First-principles data

formula; symmetry; functional; lowest q = 0 optical phonon frequency ν_opt (minus sign if imaginary) [cm-1]
ordered HgS0.5Se0.25Te0.25; I-4, tetragonal; PET-MAD-S 1.6 (machine-learned potential); 20.99